## FeCo2NiB2 (space group Cm)
PBEsol results
mean separation ⟨d⟩ between iron and its 15 closest neighbors: 2.443 angstrom
mean separation ⟨d⟩ between cobalt and its 15 closest neighbors: 2.441 angstrom